We ran LAK ΔSCF on r2SCAN geometries on a Ga atom (neighbours O at 1.83, 1.83, 1.86 and 1.92 Å; nearest metal Zn at 2.90 Å; 2.47 Å from the defect) at interstitial H (charge +1; as a hydroxyl; nearest metals Ga at 2.5 Å, In at 2.6 Å, Ga at 2.6 Å, In at 2.7 Å and In at 2.8 Å) in amorphous mixed oxide of indium, gallium and zinc in the atomic proportions 3:2:1 (remark: not checked against measurements; a learned potential made the glass; without the cell's charged background, about 0.2 eV higher per unit of positive charge) and found that its Ga 2p BE shift vs. mean Ga BE of the defect-free film is -0.08 eV.
When Zn2SnO4 (P4122) with 12.5% Ce substitution for Sn (1.5×10²¹ cm⁻³) (periodic array of neutral dopants, at the undoped r2SCAN lattice, no spin-orbit coupling) is calculated with TASK on r2SCAN geometries (remark: not checked against measurements), the CB group velocity divided by that of the pristine host, corrected for supercell folding and taken at the level one electron per impurity atom would reach is 1.02, the unfolded conduction band (CB) weight at the Fermi level for an electron density equal to the dopant density is 89 %, the fraction of conduction-band weight on cerium at the level one electron per dopant would fill to is 1.6 % and the conduction-band character from the original atom on the dopant site before substitution, at the one-electron-per-dopant Fermi level is 3.1 %.
We ran PBEsol on HSE06 geometries on a Cr substitutional on Sn (Cr_Sn) in tetragonal rutile O2Sn (charge +1, spin 1/2, about D2h symmetry, nucleus: Sn with 6 O at 2.05 to 2.14 Å, 3.72 Å from the atom with the most spin, mean of 4 alike) (remark: the ground state is unsure; the isotropic part lacks core polarization) and found that its ¹¹⁹Sn isotropic hyperfine parameter is -78.3 MHz and its anisotropic ¹¹⁹Sn hyperfine coupling constant b (A∥ = a + 2b) is -3.52 MHz.
We ran RPBE//rev-vdW-DF2 on CH3C(CH2)NCCHN on Co/Si-terminated CoSi2(110) (remark: the same calculation in rev-vdW-DF2 missed its lab check) and found that its E_form (ref. CH4(g), NH3(g), H2(g)) is 7.70 eV.
We ran RPBE on r2SCAN geometries on one impact of a neutral 50 eV Ar atom on bare amorphous Al2O3 (incident along the normal, on a line that passes 0.83 Å from O 1.5 Å below the top and 1.21 Å from Al 1.9 Å below the top, slab at 0 K, at the moment of the greatest force on the projectile) (remark: not checked against measurements; one trajectory, not a mean; a learned potential made the glass) and found that its P.E. w.r.t. the resting slab and a non-interacting projectile is 15.97 eV.
When the reaction SiH3CH3* → SiH2CH3* + H* on Si-terminated C54-TiSi2(111) precovered with 8.8 Br per nm² (1.36 nm² cell) is calculated with r2SCAN+rVV10//rev-vdW-DF2 (remark: the same calculation in rev-vdW-DF2 missed its lab check on clean surfaces' barriers; the surface itself rearranges; an adsorbed state may be short-lived; the layer has a lower arrangement that the search missed; the search may have missed a lower arrangement of the layer; may include a further rebuilding of the surface; the layer is metastable), the energy barrier for the surface reaction from the adsorbed initial state is 1.06 eV.
When Si on As's site at the Al core of the 30° Shockley partial in cubic AlAs (F-43m) (Burgers vector 1/6⟨112⟩, line along ⟨110⟩, glide plane (111), core structure: glide set, with its core atoms paired along the line, one defect per 16.1 Å of line) is calculated with dielectric-dependent r2SCAN hybrid on r2SCAN geometries (remark: the same calculation in r2SCAN missed its lab check in Si; includes the potential of a charged line, which depends on the cell), the segregation energy from the bulk (charge state -1) to the dislocation core (charge state +1), Fermi level at mid-gap, sign chosen so that positive means attraction is 0.41 eV.
We ran DFT (r2SCAN) on an O atom (bonded to 2 In and 2 Zn; 3.41 Å from the defect) at interstitial H (charge -1; as a hydroxyl; nearest metals Zn at 2.2 Å, In at 2.3 Å, In at 2.4 Å, In at 2.6 Å and Zn at 2.7 Å) in a-InZnO (In:Zn = 2:1) (remark: not checked against measurements; a learned potential made the glass; it may ionize in a larger cell; metals trap two of the electrons, and in HSE06 such forms are almost never as stable as charge +1; includes a lasting rearrangement of the glass; without the cell's charged background, about 0.2 eV higher per unit of positive charge; with the core hole its sign may differ) and found that its initial-state O 1s core-level binding energy shift relative to the O average in the defect-free film is 0.29 eV and its O 1s binding energy shift in the initial-state approximation, relative to the same atom without the defect is 0.26 eV.
When the reaction Ti* + Hdmae(g) → Ti(dmae)* + H* (on O) (dmae = 2-dimethylaminoethoxide) at a top Ti atom (originally bonded to 5 O) on TiO2 (rutile, P4₂/mnm, clean (110) surface) (1.15 nm² cell) is calculated with RPBE//r2SCAN+rVV10 (remark: not checked against measurements; sensitive to the slab's thickness), the reaction energy for uptake of the ligand is -0.15 eV.
We ran r2SCAN+rVV10 on the etch step (*N)(*O)2Si(NH2) + HF(g) → (*O)2SiF(NH2) + *NH (HF breaking the Si-N back bond) on amorphous Si2N2O surface with 1.7 NH2/nm², 3.4 OH/nm² and 3.4 NH/nm² (at the Si that starts bonded to O at 1.63, O at 1.64, N at 1.71 and N at 1.72 Å, whose 1.72 Å bond breaks, 1.18 nm² cell) (remark: this method missed its lab check on barriers; a lower path may exist; its edge-sharing tetrahedra may be unusually reactive; one patch of a glass that a learned potential made; one site of one small amorphous model; the surface is metastable, as it has a lower form) and found that its activation barrier relative to the adsorbed reactants is 1.39 eV, its transition state energy ETS referenced to the free reactants is 0.40 eV and its Ea (reverse) is 1.02 eV.
When a C substitutional on O (C_O) in HfO4Zr (Pc) (on the O site with 2 Hf + 2 Zr neighbours at a mean 2.19 Å, net spin 0 μB at charge +2 and 1 μB at charge +1, in a metastable form at charge +2) is calculated with HISS + one-dimensional multiphonon theory with HSE06 coupling (remark: one charge is never the lowest (negative U); the host also self-traps holes; such values missed their lab check badly, and real capture can be far faster), the direct MPE hole capture cross section at 300 K (initial charge +1) is 1.4e-23 cm².
When a gain peak (mostly the Ge-H stretch of GeH bonded to three Ge) in the infrared difference spectrum (after less before, reacting groups only, field normal to the surface, 20 cm-1 line width) of the step AsH3(g) → AsH2* + H* (at the two atoms of one dimer (bare Ge and bare Ge)) on clean Si(001)-2×1, with its top two layers of Ge (2.4 nm² cell) is calculated with r2SCAN+rVV10 (remark: the product may have lower forms), the wave number (harmonic) is 2071 cm-1.
When the decomposition of AlCl3* to AlCl2* + Cl* over Al/Ir-terminated IrAl(110) in the presence of coadsorbed PF3 (2.9 nm⁻²) (1.02 nm² cell) is calculated with RPBE//rev-vdW-DF2, the energy barrier for the surface reaction from the adsorbed initial state is 0.31 eV and the apparent activation barrier, referenced to the gas-phase reactant is -0.23 eV.
When a C atom (bonded to H, 2 C and Hf, and to 3 Ta of the surface) of intact adsorbed HfCp(NMe2)3 on pristine Ta(110) (coverage 0.81 per nm²) is calculated with PBEsol ΔSCF on r2SCAN+rVV10 geometries (remark: its lab check passed, but had no case like this; partly dissociated, with a bond stretched by over 18%), the C 1s binding energy (referenced to the Fermi level, calibrated to one measured line) is 285.33 eV.
When a Ga atom (bonded to 5 O; 3.01 Å from the defect) at an O vacancy with one H 2.3 Å away (charge -1; as H on metal; the missing O was bonded to 1 In, 2 Ga and 1 Zn; the metals nearest to the vacant site are Ga at 1.6 Å, In at 1.7 Å, Ga at 2.5 Å, Zn at 2.6 Å and In at 3.7 Å) in amorphous mixed oxide of indium, gallium and zinc in the atomic proportions 1:2:1 is calculated with DFT (r2SCAN) (remark: such values missed their lab check; a learned potential made the glass; metals trap two of the electrons, and in HSE06 such forms are almost never as stable as charge +1), the C_Q (e²qQ/h) of ⁷¹Ga is -12.9 MHz and the EFG asymmetry parameter η is 0.14.
When CHOH adsorbed on Mo(110) already carrying 2.7 N(CH3)2 adsorbates per square nanometre (1.12 nm² cell) is calculated with RPBE//rev-vdW-DF2 (remark: the same calculation in rev-vdW-DF2 missed its lab check on clean surfaces; an adsorbed state may be short-lived), the change in E_ads with respect to the pristine surface (positive = less strongly bound) is 0.05 eV.